* Cu₂InAlTe₄ (I-4): PBEsol (remark: without LO-TO splitting) highest-frequency Γ mode without LO–TO splitting 296 cm⁻¹
* Ca₄Zn₂Al (R-3m), mercury-on-aluminum substitution, 1 in every 4 substituted: r²SCAN average DOS within approximately ±0.4 eV of the Fermi level 0.630 states/eV per atom
* SrAuSbTe₃(010) surface (P2₁/m), d_slab = 4.4 Å: HSE12 electron affinity 3.88 eV
* PdTe (R-3m), As substituting for Te, 1 in 14: r²SCAN+rVV10 average DOS within approximately ±0.4 eV of the Fermi level 0.481 states/eV per atom
* Hf3TiS4Se4, sheet: HSE06 electron affinity 5.12 eV
* Hf4ZrS5Se5 (Cm): MACE-MPA-0+D3(BJ) (machine-learned potential) volume per atom 22.9 Å^3/atom
* SiSn (Pmna): PBEsol average DOS within approximately ±0.2 eV of the Fermi level 0.092 states/eV per atom
* Hf₃Ru₄Fe (P4/mmm), neutral hafnium vacancy defect (8-fold site), 32-site supercell, all Δμ = 0 relative to the elemental phases: r²SCAN formation energy E_f 5.38 eV
* SrCaGe(110) surface (F-43m), d_slab = 10.4 Å: PBEsol+D3(BJ) computed direct band gap 0.636 eV
* Pt2Ni3Al5 (P4/mmm), (110) surface, 4.2 Å film: r²SCAN mean nearest-neighbour distance 2.466 angstrom, slab thickness between the outermost nuclei 2.158 angstrom, shortest nearest-neighbor distance 2.426 angstrom
* Ga₇AlP₈ (R3m), neutral phosphorus vacancy defect (site 1 of 8), 48-site supercell, all Δμ = 0 relative to the elemental phases: LDA (remark: doubtful: it includes the strain energy of another functional's geometry) formation energy E_f 3.58 eV
* LaScNi2Ga2 (P-3m1), (10-10) surface, 7.4 Å film: r²SCAN+rVV10 (remark: doubtful: the cells may differ in a second way, such as a distortion that only some of them made, so their differences needn't come from the stated change) average DOS within approximately ±0.2 eV of the Fermi level 0.585 states/eV per atom